Computed values

With r2SCAN meta-GGA, we obtain for tetragonal TiRu5Al4 (space group P4/mmm, No. 123) an energy of formation of -0.75 eV per atom.
With SevenNet-l3i5+D3(BJ) (machine-learned potential), we obtain for trigonal SeAsPO6F2 (space group P3, No. 143) a highest zone-centre vibration of the computed cell of 965.8 cm⁻¹ and an energy of mixing from SeP2O6F2 and SeAs2O6F2 in the P-3 structure of -3.023 meV/atom.